First-principles data

Formula  Case  Method  Remark  Result
bare TiN(100)  reaction MoCl5 → MoCl4* + Cl* at a full inhibitor layer of benzenethiol (bound by PhSH → C6H5S* + ½ H2; 2.8 per nm²), 1.78 nm² cell, gas at 10 Pa  transition-state theory on rev-vdW-DF2//r²SCAN+rVV10  not checked against measurements; a lower path may exist; from a constrained structure, not a true saddle; the inhibitors move aside, over an unknown barrier; the rate leaves out the wait in a deeper state, so may be far too fast; the top may be a constrained point on the way into the layer; with estimated vibrations  Arrhenius activation energy of the reaction from the adsorbed state at 400 °C 2.04 eV; decadic logarithm of the rate coefficient in s⁻¹ for reaction out of the adsorbed state at 400 °C -0.7; log kb (base 10, backward reaction, s⁻¹) at 400 °C -1.0; lg of the reactive collision probability at the surface at 400 °C -2.3
clean tungsten (110) surface  reaction Ta(NtBu)(NMe2)3 → Ta(NtBu)(NMe2)2* + NMe2* (Ta(NtBu)(NMe2)3 = (tert-butylimido)tris(dimethylamido)tantalum) at a full inhibitor layer of butanethiol (bound by BuSH → C4H9S* + ½ H2; 6.1 per nm²), less one molecule per cell,, simulation cell cross-section 1.48 nm²  r²SCAN+rVV10  not checked against measurements; from a constrained structure, not a true saddle; the reference layer relaxed to a lower form  apparent barrier (transition state vs. separated reactants) 5.46 eV; Ea from the adsorbed state 6.20 eV; ETS(inhibited) − ETS(uninhibited), each at its best site 9.78 eV
non-crystalline SiO2 (OH coverage 4.1 nm⁻²) carrying the adduct of O-H* + Ru(cymene)(chd) → O-Ru(cymene)(chd·H)*  H2 adsorbed, simulation cell cross-section 1.45 nm²  r²SCAN+rVV10  one patch of a glass that a learned potential made; the precursor's own reaction is doubtful; the slab has a lower form  μ_cell(after adsorption) − μ_cell(before adsorption), positive for the positive end outward 0.06 e Å; zero-point energy (ZPE) contribution to the adsorption energy 0.04 eV; entropy change on adsorption (harmonic approximation, 250 °C, 1 bar) -59 J/(mol K)
Ru(0001) with 1 ML of H in fcc hollow sites  bis(cyclopentadienyl)ruthenium adsorbed, 1.01 nm² surface unit cell, gas-phase pressure of 10 Pa  transition-state theory on optB88-vdW//r²SCAN+rVV10  not checked against measurements; another reaction may be faster  common logarithm of the fraction of sites occupied by the intact molecule at equilibrium at 250 °C, disregarding reactions -6.4